a-InGaZnO₄ (cooling rate 3 K/ps), O atom (neighbours Ga at 1.84 Å (which has 4 O), Ga at 1.87 Å (4 O), Zn at 1.97 Å (4 O)), defect-free, quenched sample 4, 1 eV broadening, energy scale calibrated to ZnO's measured peak
functional: r²SCAN with a full core hole
remark: such values missed their lab check; a learned potential made the glass
photon energy at which the O K-edge absorption cross section first reaches 0.25 Mb: 532.62 eV
center of gravity of the O K-edge absorption from 528 to 548 eV: 538.60 eV
position of the only O K-edge absorption peak: 535.2 eV